Within optB88-vdW on rev-vdW-DF2 geometries, an ordered monolayer of the phosphonic acid C12H27O3P (R-PO(OH)2 → RPO3* + H2, R = dodecyl) on bare Pt(111) (5 molecules per nm², 1 per cell) (remark: not checked against measurements) is found to have an energy of reaction per attached molecule starting from the unfunctionalised substrate and the gas (negative if downhill) of -1.18 eV.
Within PBEsol + Kubo-Greenwood, tungsten atoms randomly occupying molybdenum lattice sites in cubic molybdenum (No. 229) (mean over directions with stationary atoms, 6.0 defects for every 100 sites of the host lattice) (remark: the extrapolation to zero broadening is over 20% unsure; may be somewhat high, as the method gives the perfect crystal a resistivity too; spin-orbit coupling, which is left out, would probably raise it) is found to have an electrical resistivity in the T → 0 limit of 0.37 μΩ cm and a specific residual resistivity of the defects ρ$_{0}$/c of 0.062 μΩ cm per % of sites.
Within DFT-HSE06, interstitial hydrogen near the interface between amorphous ZrO$_{2}$ and the underlying amorphous Al$_{2}$O$_{3}$ (5.8 Å from interface 2 in a-ZrO$_{2}$, bonded to 1 O for q = +1 and to 2 Zr for q = -1) (remark: one site in one model; a metastable level; the H stays a proton, with its electrons on the stack's own atoms; this method missed its lab check; includes rebonding) is found to have an E$_{relax}$ after vertical transition (-1 → 0) of 2.58 eV and a configuration-coordinate difference ΔQ between the 0 and -1 charge states of 8.5 amu^½ Å.
Within DFT-HSE06, the fluorine–sulfur complex (FN–SN) in wurtzite gallium nitride (No. 186) (spin state with total moment 1 μB for defect charge +2 and 0 μB for defect charge +1) (remark: one charge is never the lowest (negative U); the pair isn't bound at some charges; such barriers missed their lab check, and real ones can be far lower) is found to have a height of the crossing point above the initial-state minimum in the configuration coordinate diagram, electron capture at q = +2 of 0.11 eV, a Marcus-theory energy barrier to electron capture, initial charge +2 of 0.08 eV, a classical barrier for hole capture at charge state +1 (configuration-coordinate diagram) of 0.10 eV and a Marcus barrier for hole capture in charge state +1 of 0.06 eV.
Within r²SCAN ΔSCF on r²SCAN+rVV10 geometries, a surface Ru atom (bonded to 9 Ru, and to C of the adsorbate; 1.2 Å below the adsorbate-free surface's top heavy atom) beside the adsorbed product of the step InMe3 → InMe2* + Me* on (2×2)-O_hcp/Ru(0001) at θ_O = 0.25 (adsorbate coverage of 0.99 per nm²) (remark: its lab check passed, but had no case like this; the product may have lower forms) is found to have an E$_{B}$(Ru 3d5/2) (E$_{F}$ = 0, calibrated to one experimental line) of 279.63 eV, a Ru 3d5/2 relative binding energy (substrate line set to zero) of -0.37 eV, an initial-state Ru 3d5/2 chemical shift referenced to the substrate signal of -0.35 eV and a final-state (screening) contribution to the Ru 3d5/2 binding energy shift from the substrate line of -0.02 eV.
Within PBEsol on HSE06 geometries, the gallium–vacancy complex (GaAl–VO) in α-alumina (No. 167) (charge +1, spin 1/2, about C1 symmetry, nucleus: O with 3 Al at 1.86 to 1.97 Å and 1 Ga at 1.90 Å, 1.9 Å from the atom with the most spin) (remark: this charge is never the stable one; the sign means little, as η is near 1) is found to have a C$_{Q}$(¹⁷O) of 2.59 MHz.
An O atom (bonded to 3 In; 3.40 Å from the defect) at an O vacancy (charge 0; the missing O was bonded to 4 In; nearest metals In at 1.7 Å, In at 2.0 Å, In at 2.5 Å, In at 2.9 Å and Zn at 3.7 Å) in amorphous In-Ga-Zn oxide (In:Ga:Zn = 10:1:1) was studied in LAK on r²SCAN geometries (remark: such values missed their lab check; a learned potential made the glass), where its NQCC C_Q for ¹⁷O equals 3.70 MHz.
Within ωB97X-D3(BJ), the gas-phase protolysis HfHI3 + H2 → HfH2I2 + HI is found to have an entropy of reaction at 298 K and 1 bar of 37.4 J/(mol K) and a ZPE contribution to the enthalpy of reaction of 1.4 kJ/mol.
gaseous SbH(iPr)2 (name: hydridodiisopropylantimony) was studied in PBE0-D3(BJ)//ωB97X-D3(BJ) (remark: not checked against measurements; the ion is at best metastable), where its adiabatic electron affinity (EA_a) equals -0.60 eV and its negative-ion vertical detachment energy equals 0.41 eV.
Ta on W's site next to interstitial H in 2H-WS2 (P63/mmc) (2H polytype, at the measured lattice, charge 0, C2v symmetry, local vibrational mode: the 3rd highest of 4) was studied in DFT-r2SCAN, where its ν$_{harm}$ equals 775 cm⁻¹ and its harmonic frequency with the defect's H replaced by D equals 561 cm⁻¹.
Within binary-encounter-Bethe (BEB) theory on G0W0 levels//ωB97X-D3(BJ), gaseous SiHBr3 (name: tribromosilane) (remark: not checked against measurements) is found to have an incident electron energy at maximum ionization cross section of 61 eV.
An aluminum-vacancy complex (AlC–VC) in cubic diamond (carbon) (spin state with total moment 0 μB for defect charge +1 and 1 μB for defect charge 0) was studied in DFT-HSE06 (remark: such values missed their lab check), where its Franck–Condon relaxation energy in charge state +1 after a vertical transition from charge state 0 equals 0.14 eV, its HR factor, q = +1, starting at the q = 0 geometry equals 1.9, its effective vibrational energy ħΩ of the charge +1 state along the +1/0 configuration coordinate equals 74 meV, its Franck–Condon relaxation energy in charge state 0 after a vertical transition from charge state +1 equals 0.14 eV, its HR factor, q = 0, starting at the q = +1 geometry equals 1.8 and its effective vibrational energy ħΩ of the charge 0 state along the +1/0 configuration coordinate equals 78 meV.